Relaxed structures from a DFT study of amorphous Ti48Al12C40; melt-quenched

They can include metastable forms, forms that only their symmetry keeps from distorting, and reference structures, such as a clean host or a free molecule. Many lattices were held, and may come from another functional. Learned potentials proposed many of the starting structures, and made any amorphous part.

A cell of the glass (17 Al, 56 C and 67 Ti atoms), relaxed in PBEsol with its volume free:
140
Lattice="11.8196 0 0 0 11.8196 0 0 0 11.8196" pbc="T T T"
Ti 10.431 8.532 0.096
C 9.352 3.898 0.307
Ti 7.436 6.587 0.393
C 0.359 9.833 0.429
C 0.812 3.806 0.506
Al 3.327 1.359 0.556
Ti 9.296 1.756 0.571
C 6.421 4.714 0.782
Al 5.602 8.2 0.793
Ti 3.445 9.47 0.762
Ti 0.329 1.806 0.999
Ti 5.473 2.759 1.123
Ti 6.826 0.136 1.202
C 11.211 6.491 1.179
Al 3.164 6.79 1.26
C 8.787 11.4 1.32
C 5.519 10.128 1.353
Ti 1.741 11.153 1.433
Ti 2.634 3.93 1.651
Ti 10.838 4.18 1.82
Ti 8.141 9.331 1.81
C 7.362 2.039 1.887
Ti 7.974 4.045 1.939
Ti 0.532 8.385 1.854
Ti 10.754 10.975 1.88
C 10.177 8.914 2.117
C 6.837 7.357 2.258
C 10.355 2.033 2.393
Ti 5.469 5.64 2.391
C 0.811 0.574 2.613
C 4.069 2.052 2.636
Al 0.866 5.912 2.596
Ti 4.541 11.597 2.575
Ti 9.85 6.84 2.658
Ti 8.752 0.744 3.106
C 9.248 4.894 3.359
Ti 5.494 8.57 3.419
Al 2.772 8.967 3.353
Ti 6.28 2.164 3.613
C 0.83 9.068 3.725
C 3.066 10.991 3.802
Ti 2.399 1.119 3.886
Al 7.578 6.093 3.919
C 10.224 11.337 3.9
Al 9.561 3.049 4.017
C 6.176 4.459 3.979
Al 3.117 6.094 3.98
Ti 11.444 1.144 4.068
Ti 4.065 3.619 4.127
Ti 10.65 9.297 4.055
Ti 0.847 3.942 4.32
Al 6.667 11.276 4.34
C 10.566 7.297 4.637
C 9.137 7.367 4.735
Al 7.94 8.943 4.668
C 7.989 1.801 4.753
Ti 0.734 7.336 4.929
Ti 1.358 10.488 5.094
Ti 10.146 5.401 5.308
C 6.417 7.818 5.308
C 5.116 8.391 5.485
Ti 4.341 10.52 5.475
C 1.144 0.65 5.61
Ti 7.47 3.83 5.619
Ti 5.308 5.963 5.675
Ti 9.337 11.003 5.718
Al 4.295 1.83 6.136
C 0.226 4.517 6.194
Ti 3.281 7.94 6.328
C 11.188 9.995 6.319
Ti 1.373 2.482 6.43
Al 10.467 2.907 6.404
C 6.653 11.221 6.439
Ti 2.245 5.22 6.45
Ti 7.813 6.748 6.535
Ti 10.089 8.268 6.518
Al 7.823 1.148 6.649
C 2.724 9.887 6.652
C 1.497 7.131 6.945
C 9.672 6.312 7.143
Ti 11.537 0.138 7.157
C 6.722 5.014 7.162
Ti 6.297 9.206 7.163
Ti 2.372 11.762 7.281
C 8.648 2.818 7.418
C 9.439 0.043 7.628
C 4.211 6.339 7.554
Ti 0.911 9.155 7.569
C 11.567 2.09 7.847
Ti 11.612 6.407 7.788
Ti 4.436 4.251 7.99
C 8.375 8.924 8.038
Ti 5.389 0.167 8.067
C 4.965 2.207 8.05
Ti 9.025 4.683 8.15
Ti 6.807 3.158 8.318
C 2.346 4.154 8.323
C 4.202 7.585 8.28
C 7.431 7.809 8.272
Ti 0.285 3.997 8.402
Al 2.984 2.137 8.534
Ti 3.837 9.632 8.517
Al 7.783 10.972 8.464
C 11.212 8.236 8.727
Ti 10.269 10.051 8.67
Ti 9.691 1.68 8.845
Ti 6.089 6.243 8.814
Ti 2.368 6.364 8.869
Ti 9.367 7.294 9.016
C 0.712 11.042 8.969
C 5.878 10.204 9.07
C 10.523 5.189 9.397
Ti 0.633 1.489 9.617
C 5.761 4.309 9.723
C 11.743 5.473 10.013
Ti 7.05 8.677 10.066
Ti 2.537 11.576 10.083
Ti 4.848 2.452 10.272
Al 7.168 1.15 10.422
Ti 1.245 9.027 10.443
Ti 4.071 7.828 10.465
C 3.332 9.8 10.547
Ti 2.209 3.85 10.572
C 10.8 1.503 10.91
Ti 11.027 3.535 10.903
C 5.936 7.095 10.903
Ti 7.495 3.923 10.951
C 2.891 6.034 10.982
C 2.166 7.289 11.007
C 8.82 7.579 10.962
Ti 5.188 10.89 10.956
Ti 11.519 11.354 10.994
Al 8.748 10.749 11.209
Ti 4.858 5.175 11.328
Ti 9.891 5.823 11.409
C 1.551 0.676 11.571
C 5.427 1.021 11.681
Ti 0.849 5.868 11.744
C 8.331 8.712 11.706
C 3.753 3.338 11.803

A cell of the glass (17 Al, 56 C and 67 Ti atoms), relaxed in PBEsol with its volume free:
140
Lattice="11.8192 0 0 0 11.8192 0 0 0 11.8192" pbc="T T T"
C 4.434 7.019 0.073
C 2.522 9.621 0.064
Ti 6.906 1.253 0.329
Ti 9.284 5.624 0.421
C 4.461 0.069 0.572
Ti 4.543 9.093 0.571
Ti 9.469 11.296 0.586
Ti 1.408 1.517 0.686
Ti 6.485 6.749 0.715
Al 11.677 7.252 0.743
C 11.666 0.111 0.858
C 7.384 4.912 0.903
C 8.98 1.439 1.041
C 0.683 3.436 1.047
C 6.698 8.706 1.333
Ti 8.239 3.23 1.577
Ti 5.588 4.124 1.646
Ti 8.838 8.498 1.646
Ti 10.763 2.187 1.722
Al 1.872 8.6 1.745
C 4.586 11.05 1.725
Ti 2.483 11.172 1.731
Ti 3.615 6.362 1.841
Ti 6.794 10.706 1.924
C 6.364 2.332 2.053
Al 11.635 4.95 2.17
C 9.762 4.389 2.251
C 9.045 10.53 2.401
Ti 4.555 1.355 2.489
Ti 2.096 3.543 2.617
C 5.708 6.15 2.642
C 6.676 1.062 2.653
C 2.258 1.319 2.732
C 3.583 8.182 2.785
Ti 11.301 11.349 2.808
Ti 8.689 0.723 3.097
Ti 7.919 5.58 3.059
Al 6.739 8.06 3.271
Ti 11.057 8.367 3.383
C 1.623 0.297 3.511
C 8.981 7.528 3.502
Ti 4.359 10.015 3.465
C 10.578 1.412 3.637
C 5.804 5.024 3.574
C 2.736 5.52 3.733
C 6.503 9.968 3.844
Ti 6.766 3.067 3.951
Ti 9.769 3.457 4.149
Ti 4.119 3.816 4.11
Ti 1.997 7.422 4.178
Ti 0.627 1.946 4.272
Ti 4.58 6.908 4.313
Ti 8.608 9.907 4.369
C 10.957 10.14 4.511
Ti 6.238 0.177 4.607
C 5.08 2.027 4.554
C 2.197 3.175 4.862
C 8.275 4.798 4.911
Ti 9.957 6.263 4.939
C 0.044 7.094 4.929
Ti 3.303 1.078 4.999
Ti 0.715 4.877 5.002
C 8.322 0.114 5.079
Ti 1.138 10.923 5.124
Ti 10.302 0.184 5.344
C 4.536 11.044 5.312
C 6.176 7.248 5.512
C 3.181 10.851 5.546
Ti 6.335 5.144 5.684
Ti 6.024 9.311 5.728
C 10.774 4.258 5.79
C 3.149 7.323 5.875
Al 8.019 1.949 6.039
Ti 3.219 5.243 5.952
Ti 11.274 8.933 6.122
Ti 5.162 2.739 6.586
C 7.894 9.315 6.636
Ti 7.834 7.276 6.664
Ti 2.837 9.173 6.673
Al 1.249 6.953 6.805
Al 0.225 1.402 6.886
Ti 2.311 2.916 6.904
Ti 8.929 4.388 6.902
C 1.489 4.985 6.991
Ti 8.105 11.301 7.026
C 3.646 1.338 7.085
C 7.044 3.454 7.118
C 0.869 10.118 7.08
C 4.695 5.066 7.317
Ti 4.882 7.191 7.265
C 4.838 9.36 7.444
Ti 5.029 11.552 7.42
Al 10.469 7.005 7.664
Ti 11.614 4.218 7.773
Ti 2.241 11.68 7.842
C 4.021 3.934 7.908
Al 9.291 9.21 8.138
Al 9.82 1.629 8.186
Ti 11.22 11.089 8.399
Ti 6.327 4.896 8.511
C 6.704 7.072 8.452
Ti 6.622 9.309 8.487
C 10.057 5.386 8.617
C 2.414 7.83 8.649
C 6.817 11.547 8.614
Ti 7.04 1.871 8.813
Ti 2.657 5.246 8.798
Ti 0.742 8.827 8.779
Ti 4.004 2.028 9.131
C 3.584 7.255 9.124
Ti 3.832 9.477 9.204
C 3.911 11.604 9.167
Ti 1.075 2.049 9.368
Al 8.997 4.121 9.633
Ti 8.426 6.692 9.55
C 0.784 4.174 9.742
C 1.015 11.384 9.701
Ti 8.552 11.348 9.813
Ti 11.491 5.982 10.04
Ti 5.34 7.316 10.046
Ti 5.644 11.459 10.336
C 5.736 1.966 10.411
C 5.515 9.334 10.361
C 10.325 10.582 10.471
Al 11.241 0.608 10.726
C 0.25 7.993 10.716
Ti 10.084 8.566 10.651
C 2.59 2.017 10.787
Ti 2.756 11.681 10.77
Al 9.069 2.002 10.954
Al 6.783 3.848 11.01
Ti 2.396 7.588 10.972
Al 4.38 5.12 11.102
Al 11.281 3.562 11.203
Ti 7.329 9.194 11.28
Ti 2.037 3.995 11.36
Ti 0.491 10.117 11.439
C 8.482 7.422 11.558
C 7.43 11.17 11.621
Al 4.284 2.165 11.806

A cell of the glass (17 Al, 56 C and 67 Ti atoms), relaxed in PBEsol with its volume free:
140
Lattice="11.7968 0 0 0 11.7968 0 0 0 11.7968" pbc="T T T"
C 7.979 4.398 0.116
Ti 4.297 5.664 0.11
Ti 10.909 11.699 0.083
Ti 8.298 1.299 0.216
C 5.601 7.5 0.432
Ti 6.081 3.131 0.49
C 2.042 8.39 0.477
Ti 4.112 9.086 0.641
C 10.351 1.802 0.748
Al 1.869 0.336 0.774
C 2.273 4.864 0.863
C 8.745 5.309 0.9
C 0.595 10.622 1.081
C 8.384 8.235 1.295
Ti 10.295 3.794 1.35
Ti 0.141 8.631 1.499
Al 6.572 9.069 1.547
C 3.783 11.112 1.558
Al 3.438 3.393 1.705
Ti 9.85 6.864 1.704
Al 9.043 10.163 1.749
Ti 5.917 0.172 1.93
C 0.177 6.582 1.938
Ti 2.431 6.912 1.943
C 7.183 2.189 1.992
C 5.201 4.438 2.104
Ti 5.344 6.889 2.369
Al 0.764 2.19 2.534
Ti 7.493 4.55 2.467
Ti 2.277 9.807 2.532
Ti 9.68 1.394 2.686
Ti 0.99 4.784 2.694
C 3.793 8.346 2.707
Ti 3.223 0.845 2.932
C 7.495 1.223 2.967
Ti 0.085 11.278 2.978
Ti 4.873 10.043 3.338
C 9.785 11.136 3.325
Ti 5.689 2.533 3.375
C 9.285 3.465 3.361
Ti 7.871 7.875 3.421
C 0.402 9.155 3.54
C 2.546 2.987 3.741
C 9.798 7.344 3.827
C 11.395 1.333 3.865
Ti 4.078 4.905 3.889
C 2.243 6.053 3.867
C 7.104 6.053 3.955
Ti 0.142 7.052 4.011
Ti 7.855 11.197 3.984
C 1.964 11.364 4.026
C 4.805 0.593 4.151
Ti 9.428 5.395 4.309
Ti 10.214 9.343 4.281
C 11.549 5.039 4.609
Ti 3.079 7.743 4.617
Ti 10.852 3.074 4.712
Ti 8.141 2.353 4.859
Al 5.619 7.071 5.024
C 8.105 9.289 5.001
Ti 1.236 1.124 5.142
Ti 10.244 0.331 5.345
Ti 3.913 2.324 5.304
Ti 1.664 4.533 5.259
Ti 1.001 10.001 5.373
Ti 3.571 11.231 5.394
C 6.187 2.872 5.486
C 8.129 0.379 5.739
C 5.194 3.924 5.66
Al 6.175 9.529 5.765
Ti 6.13 0.576 5.958
Ti 6.995 4.998 5.971
Ti 8.798 7.623 6.014
C 9.811 2.184 6.348
C 9.025 5.573 6.261
C 1.888 8.352 6.365
C 2.863 1.102 6.51
C 0.064 11.681 6.494
Ti 11.101 5.485 6.687
Al 11.443 8.128 6.661
Al 8.544 10.372 6.673
Ti 4.258 5.407 6.794
C 4.885 10.638 6.903
C 2.469 4.698 7.248
C 1.049 4.597 7.278
Ti 3.803 8.8 7.31
Ti 9.274 3.814 7.425
Al 1.73 11.597 7.503
Ti 5.83 3.007 7.649
Ti 1.771 6.66 7.608
Al 6.215 7.481 7.585
Ti 8.414 1.153 7.725
Ti 11.352 1.546 7.732
Ti 2.153 2.664 7.727
C 9.728 8.242 7.82
Ti 4.266 0.612 7.93
C 6.323 0.905 7.996
C 7.343 4.405 8.028
Ti 10.912 10.535 8.038
Ti 8.496 6.18 8.3
Al 1.342 9.179 8.299
Ti 6.135 10.585 8.539
C 4.069 6.859 8.572
C 10.279 5.375 8.748
Ti 8.219 8.817 9.032
C 0.636 2.468 9.34
Ti 0.209 4.504 9.26
Ti 5.816 5.398 9.273
Ti 11.14 7.352 9.259
Ti 2.935 4.954 9.436
C 7.063 7.135 9.451
C 11.025 0.175 9.627
Al 3.387 10.239 9.589
C 3.339 0.464 9.676
C 1.211 6.273 9.726
C 1.881 3.073 9.804
Al 9.086 11.464 9.833
Al 6.487 1.326 9.906
C 8.522 1.656 9.903
Ti 7.826 3.568 9.936
Ti 1.293 0.658 9.969
C 5.769 3.27 10.005
C 4.127 6.561 10.003
Ti 3.773 2.418 10.207
Ti 5.417 8.117 10.161
Ti 2.443 7.749 10.278
Ti 10.529 2.252 10.437
C 5.069 10.091 10.645
C 4.834 4.124 10.683
Ti 9.725 5.284 10.781
Al 0.942 9.764 11.013
C 11.307 4.178 11.289
Ti 6.99 10.587 11.287
Ti 4.39 0.053 11.447
Al 9.642 8.82 11.357
Ti 7.502 6.868 11.663
C 6.273 0.749 11.785
Ti 1.187 3.124 11.781
Ti 0.666 5.893 11.785
C 8.988 11.001 11.764
